Simulation summary

At the r2SCAN meta-GGA level, ScMg4Ag5 (P4/mmm) shows a zz component of the Sc electric-field-gradient tensor in its principal axis system of -0.45 ×10²¹ V/m², a quadrupole asymmetry parameter for scandium of 0.00, an unsigned quadrupole coupling constant (QCC) of Sc of 2.37 MHz and a frequency of the uppermost Sc NQR line of 0.509 MHz. According to r2SCAN+rVV10 shifted to the HSE06 gap, antifluorite K₂Se (Fm3̄m, no. 225) has a refractive index extrapolated to infinite wavelength of 1.81, a high-frequency dielectric constant of 3.27, a refractive index at 589 nm of 1.90, an Abbe value of 11, an absorption threshold for vertical transitions at α = 1 μm⁻¹ of 3.20 eV and a calculated absorption threshold measured from the band-gap energy of 0.14 eV. According to r2SCAN meta-GGA, Sn₈Mg₃Ba₃ (Immm, no. 71) has an average QTAIM charge of Ba of 1.27 e, an average QTAIM charge of Mg of 1.22 e and an average QTAIM charge of Sn of -0.93 e. At the r2SCAN meta-GGA level, Ni₂CaAs₂ (P3̄m1, no. 164) shows a volume-normalized absorption cross section of a small nanosphere in water (400–700 nm) of 33 μm²/μm³ and a volume-normalized absorption cross section of a small nanosphere in water (700–1350 nm) of 8.0 μm²/μm³. At the r2SCAN meta-GGA level, Sn₂AuMgBa (I4̄m2, no. 119) shows an average volume of barium atoms by Bader partitioning of 28.3 Å3, an average volume of magnesium atoms by Bader partitioning of 7.8 Å3, an average volume of gold atoms by Bader partitioning of 31.0 Å3 and an average volume of tin atoms by Bader partitioning of 35.1 Å3. At the r2SCAN meta-GGA level, Li₂O₂ (C2/m, no. 12) shows a bulk-to-shear modulus ratio of 1.91, a longitudinal sound velocity vL of 7.55 km s⁻¹, a shear sound velocity of 4.19 km s⁻¹, an average sound velocity of 4.67 km s⁻¹, a Debye temperature of 674 K and a minimum lattice thermal conductivity of 2.1 W m-1 K-1. According to r2SCAN meta-GGA, WRb₂F₈ (Imm2, no. 44) has an E_hull of 0.0 meV/atom, an E_coh per atom of 4.52 eV/atom, a density of 4.68 g/cm³ and a formation energy per atom including spin-orbit coupling of -3.011 eV/atom. According to r2SCAN+rVV10, C₉H₁₇NO₂ (P1̄, no. 2) has a formation energy from the elements of -0.31 eV/atom.